Simulation summary

GGA-PBE gives a Mg dopant on a Cu site (Mg_Cu) (site 2 of 2) in kesterite Cu2ZnSnS4 (1/8 substitution) a substitution energy of -1.4 eV.

MACE-MPA-0 (machine-learned potential) gives the (0001) surface of Ru3Ga in P63/mmc (8.6 Å film) a surface energy σ of 2.0 J/m².

GGA-PBE predicts that rock salt TiN in #225 has a unit-cell parameter a of 4.248 angstrom, a mass per unit volume of 5.363 g/cm^3, a mean distance to the closest neighbouring atom of 2.124 angstrom and a separation of the closest pair of atoms of 2.124 angstrom. In experiments on it, a = 4.249 Å and the density is 5.4 g/cm³ (cubic (fcc)).

GGA-PBE gives CdHgMg2Se4 in Pmm2 a unit-cell parameter a of 4.339 angstrom, a lattice constant b of 8.672 angstrom, a cell parameter along the c axis of 6.059 angstrom, a mass per unit volume of 4.935 g/cm^3, a mean distance to the closest neighbouring atom of 2.623 angstrom and an average distance from Mg to its 4 nearest neighbors of 2.601 angstrom.

GGA-PBEsol predicts that HfZrN in #65 has a density of states within about 0.4 eV of the Fermi energy of 0.474 states/eV per atom.

r²SCAN gives Ga substituting for Si (site 2 of 5) in Si5GeN8 in Cc (1 in 10) a unit-cell parameter a of 7.857 angstrom, a lattice constant b of 13.73 angstrom, a cell parameter along the c axis of 5.699 angstrom, a ⟨dNN⟩ (dopant site, 4-fold coordination) of 1.876 angstrom and a volumetric strain based on volume per atom of 2.367 %.

GGA-PBEsol gives the (110) surface of Nb2CrFe in P4/mmm (6.5 Å film) a calculated band gap of 0.0 eV.

WC predicts that a nanosheet of AlNbAs2Br2 in #6 (1L nanosheet) has a calculated band gap of 0.5 eV.

AM05 gives a neutral Al vacancy (6-fold site) in Al2O3 in R3m (35-atom cell) a calculated maximum bandgap in the neighbourhood of the Fermi energy of 3.991 eV and a calculated HOMO-LUMO gap of 0.000 eV. Measurements on undoped Al2O3 (phase not stated) find a band gap of 8.7 eV (approximate value).

LDA gives a nanosheet of Mo4S3Te5 in #6 (2-layer slab) a density of states within about 0.2 eV of the Fermi energy of 0.342 states/eV per atom.

r2SCAN+D3(BJ) predicts that Nb substituting for Hf in HfSnS4 in P-3m1 (1 in 4) has a unit-cell parameter a of 3.614 angstrom, a cell parameter along the c axis of 11.78 angstrom, a ⟨dNN⟩ (dopant site, 6-fold coordination) of 2.504 angstrom and a volumetric strain based on volume per atom of -1.624 %.

GGA-PBEsol predicts that a neutral Ta vacancy (next to 4 Mo, 8 Ta and 2 W) in Ta3WMo2 in Amm2 (24-atom cell, from the pure elements) has a defect formation enthalpy ΔHf of 3.6 eV.

GGA-PBEsol predicts that the (001) surface of Ru2Si in Pnma (3.7 Å film) has a density of states within about 0.2 eV of the Fermi energy of 0.853 states/eV per atom.

GGA-PBEsol gives TaW3C4 in #221 a formation energy per atom of 0.0 eV per atom.

r²SCAN predicts that the (100) α-cristobalite-like CO2 surface (thickness t = 6.0 Å) has a surface energy σ of 0.2 J/m².

PBE+D3(BJ) predicts that the (010) Ga3Sb2P surface in #44 (thickness t = 6.2 Å) (remark: doubtful: the gap is so narrow that the bands may be crossed or inverted) has a calculated minimum direct band gap of 0.307 eV.

revPBE predicts that AgCu2Sn in Pmn21 has a density of states within about 0.2 eV of the Fermi energy of 0.278 states/eV per atom.

GGA-PBEsol gives the (11-20) AgBiPI surface in #160 (thickness t = 4.1 Å) a surface energy σ of 0.3 J/m².

LAK gives a neutral O vacancy (site 5 of 10) in kyanite (Al2SiO5) in P-1 (32-atom cell, from the pure elements) (remark: doubtful: it includes the strain energy of another functional's geometry) a defect formation enthalpy ΔHf of 7.4 eV.

rSCAN gives a neutral As vacancy in K2CuAs in Cmcm (32-atom cell) a M_tot per cell of 1 μ_B and a highest spin moment of any atom of 0.030 μ_B.

GGA-PBE gives a P dopant on a Sb site (P_Sb) (site 2 of 5) in AlB4Sb5 in #8 (1/15 substitution) a density of states within about 0.4 eV of the Fermi energy of 0.135 states/eV per atom.

GGA-PBEsol gives the (11-20) MgBC surface in #187 (thickness t = 10.0 Å) a mean distance to the closest neighbouring atom of 1.870 angstrom, a slab thickness between the outermost nuclei of 9.729 angstrom and a separation of the closest pair of atoms of 1.540 angstrom.

GGA-PBEsol gives a neutral Co vacancy (next to 12 Co) in IrCo3 in P-6m2 (36-atom cell) a density of states within about 0.4 eV of the Fermi energy of 1.202 states/eV per atom, a degree of spin polarisation around EF of -18.89 %, a M_tot per cell of 44.62 μ_B and a highest spin moment of any atom of 1.764 μ_B.

GGA-PBEsol predicts that Cs3RbCl4 in Pm-3m has a V/N of 40 Å³/atom.

r2SCAN+rVV10+SOC predicts that a neutral Mo vacancy in gamma-MoC in P-6m2 (36-atom cell, Mo-rich) (remark: doubtful: it includes the strain energy of another functional's geometry) has a defect formation enthalpy ΔHf of 6.3 eV.

GGA-PBEsol predicts that a neutral Cu interstitial (Cu_i) in Zr3Si3N8 in #146 (pure-element reservoirs, 28-atom supercell) has a defect formation enthalpy ΔHf of 3.1 eV.

HSE06@PBE gives a nanosheet of HfZrSe4 in #12 (2-layer slab) a calculated minimum direct band gap of 1.137 eV.

GGA-PBEsol predicts that the (100) TiPtSi2 surface in #31 (thickness t = 6.0 Å) has a work function Φ of 4.6 eV.

PBE+D3(BJ) predicts that Al4Se3S in #160 has a unit-cell parameter a of 3.688 angstrom and a cell parameter along the c axis of 48.38 angstrom.

GGA-PBEsol gives Ba2HfZrO6 in P4/mmm a V/N of 15 Å³/atom.

GGA-PBE predicts that zinc blende CdTe in #216 has a Voigt-Reuss-Hill Poisson ratio ν_VRH of 0.333, an aggregate compressional wave velocity VP of 3.111 km s⁻¹, a transverse elastic wave velocity in the polycrystal of 1.557 km s⁻¹ and an elastic-constant Debye temperature TD of 157.1 K. Measurements on CdTe (F-43m) find a Poisson's ratio of 0.4, a longitudinal speed of sound of 3.08 km/s, a transverse speed of sound of 1.7 km/s (zincblende, 300 K) and a Debye temperature of 162 K.

LDA predicts that the (100) Bi2O2Se surface in #139 (thickness t = 5.8 Å) has a calculated band gap of 0.0 eV.